First-principles data

compound & symmetry & functional & result \\
\hline
Y3Cu4Si2 & P-62m & r²SCAN & bare plasma frequency ω$_{pl}$ 3.79 eV; RMS Fermi velocity 4.59 ×10⁵ m/s; ρλ 16.4 ×10⁻¹⁶ Ω m²; ħω_p,min 3.42 eV; maximum plasma frequency 4.44 eV; ρλ along the most favorable axis 11.2 ×10⁻¹⁶ Ω m² \\
MnZrB$_2$O$_6$ & R$\bar{3}$, rhombohedral & r2SCAN+U & ∂E$_g$/∂p -40.3 meV/GPa; calculated hydrostatic deformation potential of the gap (dE_g/dlnV) 5.69 eV; calculated a$_V$ (lowest direct gap) 5.67 eV; d ln μ/d ln V of the magnetic moment μ 0.06; bulk modulus 141 GPa \\
PaInTl$_2$Te$_4$ & P2/m, monoclinic & r2SCAN+rVV10 & average QTAIM atomic volume of Tl 32.1 Å³; average QTAIM atomic volume of In 23.8 Å³; average QTAIM atomic volume of Pa 23.5 Å³; average QTAIM atomic volume of Te 40.6 Å³ \\
La$_2$CaSe$_4$ & P2/m, monoclinic & r2SCAN+rVV10 & La 5d electron count per atom (filled states) 1.8; La 4f electron count per atom (filled states) 0.2; centre of gravity of the occupied La 4f states with respect to the top of the valence band -1.00 eV; Se 4p electron count per atom (filled states) 4.8; centre of gravity of the occupied Se 4p states with respect to the top of the valence band -1.54 eV \\
OsPbBaO$_6$ & P312, trigonal & r2SCAN shifted to the HSE06 gap + spin-orbit coupling & photon energy at which the direct absorption coefficient reaches 10 μm⁻¹ 1.18 eV; photovoltaic efficiency limit of a 0.5 μm film from direct optical transitions 28.1 % \\
CNS$_3$BrAsF$_6$ & P$\bar{1}$, triclinic & r2SCAN+rVV10 & electric field gradient V$_{zz}$ at C -1.17 ×10²¹ V/m²; EFG asymmetry parameter η at the C site 0.02; electric field gradient V$_{zz}$ at As 2.28 ×10²¹ V/m²; EFG asymmetry parameter η at the As site 0.12; unsigned quadrupole coupling constant (QCC) of As 17.1 MHz; highest-frequency As NQR line 8.58 MHz \\
AuCuSc & I4mm, tetragonal & r²SCAN & modulus of rigidity 48.5 GPa; Young's modulus 129 GPa; Poisson coefficient 0.33; crystal density 10.2 g/cm³; bulk modulus 122 GPa; universal anisotropy index (5G_V/G$_R$ + K$_V$/K$_R$ − 6) 1.3 \\
RuNiYSi$_2$ & I$\bar{4}$m2, tetragonal & r²SCAN & imaginary part of the interband dielectric function at 0.5 eV 47; imaginary part of the interband dielectric function at 0.75 eV 42; imaginary part of the interband dielectric function at 1 eV 33; imaginary part of the interband dielectric function at 1.25 eV 26; imaginary part of the interband dielectric function at 1.5 eV 21; imaginary part of the interband dielectric function at 2 eV 16 \\